When an O atom (bonded to 1 In and 3 Zn; 2.46 Å from the defect) at an O vacancy (charge +2; the missing O was bonded to 2 Ga and 3 Zn; nearest metals Zn at 2.1 Å, Ga at 2.2 Å, Zn at 2.4 Å, Zn at 2.4 Å and Ga at 2.8 Å) in low-density amorphous InGaZnO₄ (5.53 g/cm³) is calculated with HSE06 on r2SCAN geometries (remark: such values missed their lab check; a learned potential made the glass; includes a lasting rearrangement of the glass), the ¹⁷O NMR quadrupolar coupling parameter C_Q is 2.62 MHz.
We ran HSE06 on r2SCAN geometries on an O atom (bonded to 1 Ga and 2 Zn; 3.94 Å from the defect) at an O vacancy holding one H (charge -1; as H on metal; the missing O was bonded to 1 In, 1 Ga and 2 Zn; nearest metals Zn at 2.1 Å, In at 2.3 Å, Zn at 2.3 Å, Ga at 2.5 Å and Ga at 3.4 Å) in amorphous indium gallium zinc oxide with an atomic ratio of In:Ga:Zn = 1:1:2 (remark: such values missed their lab check; a learned potential made the glass; metals trap two of the electrons, and in HSE06 such forms are almost never as stable as charge +1; includes a lasting rearrangement of the glass) and found that its ¹⁷O NMR quadrupolar coupling parameter C_Q is 5.59 MHz.
We ran HSE06 on r2SCAN geometries on an O atom (bonded to 2 In and 1 Ga; 3.51 Å from the defect) at an O vacancy holding one H (charge +1; as H on metal; the missing O was bonded to 3 In; nearest metals In at 2.1 Å, In at 2.1 Å, In at 2.1 Å, Ga at 3.5 Å and In at 3.8 Å) in amorphous In-Ga-Zn oxide (In:Ga:Zn = 3:1:1) (remark: such values missed their lab check; a learned potential made the glass) and found that its ¹⁷O NMR quadrupolar coupling parameter C_Q is 4.52 MHz.
We ran DFT-r2SCAN on an O atom (bonded to 1 In and 2 Ga; 2.85 Å from the defect) at interstitial H (charge -1; as a hydroxyl; nearest metals Zn at 2.3 Å, Ga at 2.5 Å, Zn at 2.6 Å, In at 2.8 Å and Zn at 2.9 Å) in amorphous indium gallium zinc oxide with an atomic ratio of In:Ga:Zn = 4:2:3 (remark: such values missed their lab check; a learned potential made the glass; it may ionize in a larger cell; metals trap two of the electrons, and in HSE06 such forms are almost never as stable as charge +1; includes a lasting rearrangement of the glass) and found that its ¹⁷O NMR quadrupolar coupling parameter C_Q is 6.03 MHz and its η (EFG) is 0.57.
When an O atom (bonded to 1 Ga and 2 Zn at 1.76 to 1.93 Å) in amorphous In-Ga-Zn oxide (In:Ga:Zn = 2:1:1) (defect-free, quenched sample 7) is calculated with LAK on r2SCAN geometries (remark: such values missed their lab check; a learned potential made the glass), the ¹⁷O NMR quadrupolar coupling parameter C_Q is 4.29 MHz.
When an O atom (bonded to 3 In and 1 Zn; 3.76 Å from the defect) at interstitial H (charge -1; as a hydroxyl; nearest metals In at 2.4 Å, Zn at 2.5 Å, In at 2.6 Å, Zn at 2.6 Å and Ga at 3.5 Å) in amorphous indium gallium zinc oxide with an atomic ratio of In:Ga:Zn = 1:1:4 is calculated with DFT-r2SCAN (remark: such values missed their lab check; a learned potential made the glass; it may ionize in a larger cell; metals trap two of the electrons, and in HSE06 such forms are almost never as stable as charge +1), the ¹⁷O NMR quadrupolar coupling parameter C_Q is -2.57 MHz and the η (EFG) is 0.57.
We ran HSE06 on r2SCAN geometries on an O atom (bonded to 3 In at 2.11 to 2.13 Å) in glassy In₂O₃ (defect-free, quenched sample 3) (remark: such values missed their lab check; a learned potential made the glass) and found that its ¹⁷O NMR quadrupolar coupling parameter C_Q is 2.62 MHz.
When an O atom (bonded to 2 Ga; to 1 In and 2 Ga without the defect; 3.38 Å from the defect) at interstitial H (charge -1; as a hydroxyl; nearest metals In at 2.6 Å, In at 2.8 Å, In at 2.9 Å, Ga at 3.0 Å and In at 3.1 Å) in amorphous indium gallium zinc oxide with an atomic ratio of In:Ga:Zn = 2:2:1 is calculated with LAK on r2SCAN geometries (remark: such values missed their lab check; a learned potential made the glass; the structure isn't a minimum in HSE06; metals trap two of the electrons, and in HSE06 such forms are almost never as stable as charge +1; includes a lasting rearrangement of the glass), the ¹⁷O NMR quadrupolar coupling parameter C_Q is -4.07 MHz.
When an O atom (bonded to 1 Ga and 3 Zn; 3.09 Å from the defect) at an O vacancy (charge +2; the missing O was bonded to 4 Zn; nearest metals Zn at 1.9 Å, Zn at 2.4 Å, Zn at 2.7 Å, Zn at 2.8 Å and Ga at 3.1 Å) in amorphous oxide of Ga and Zn in the atomic ratio 1:5 is calculated with LAK on r2SCAN geometries (remark: such values missed their lab check; a learned potential made the glass; includes a lasting rearrangement of the glass), the ¹⁷O NMR quadrupolar coupling parameter C_Q is 1.94 MHz.
We ran LAK on r2SCAN geometries on an O atom (bonded to 2 In and 1 Ga; to 3 In and 1 Ga without the defect; 3.87 Å from the defect) at interstitial H (charge -1; as a hydroxyl; nearest metals In at 2.4 Å, Zn at 2.6 Å, In at 2.8 Å, In at 2.8 Å and In at 3.1 Å) in amorphous indium gallium zinc oxide with an atomic ratio of In:Ga:Zn = 4:1:1 (remark: such values missed their lab check; a learned potential made the glass; metals trap two of the electrons, and in HSE06 such forms are almost never as stable as charge +1; includes a lasting rearrangement of the glass) and found that its ¹⁷O NMR quadrupolar coupling parameter C_Q is 4.87 MHz.
When an O atom (bonded to 4 Zn; 2.90 Å from the defect) at interstitial H (charge +1; as a hydroxyl; nearest metals Zn at 2.4 Å, Zn at 2.6 Å, Zn at 2.6 Å, In at 2.7 Å and Zn at 2.8 Å) in amorphous In-Zn oxide (In:Zn = 1:2) is calculated with DFT-r2SCAN (remark: such values missed their lab check; a learned potential made the glass), the ¹⁷O NMR quadrupolar coupling parameter C_Q is 2.36 MHz and the η (EFG) is 0.31.
When an O atom (bonded to 4 Zn; 3.94 Å from the defect) at an O vacancy holding two H (charge +2; as one H on metal and a hydroxyl; the missing O was bonded to 2 Ga and 1 Zn; nearest metals Ga at 1.9 Å, Ga at 2.0 Å, Zn at 2.9 Å, Ga at 3.3 Å and Ga at 3.3 Å) in amorphous indium gallium zinc oxide with an atomic ratio of In:Ga:Zn = 1:3:2 is calculated with LAK on r2SCAN geometries (remark: such values missed their lab check; a learned potential made the glass), the ¹⁷O NMR quadrupolar coupling parameter C_Q is -1.28 MHz.